Task: estimate the HSE06+D3 result for P4O8 (space group C2/c).
Answer: magnetic moment per atom 0.0 μB/atom

Task: estimate the r2SCAN+rVV10 result for Cs3NaPb8O18 (space group P2/m, No. 10).
Answer: magnetic moment per atom 0.0 μB/atom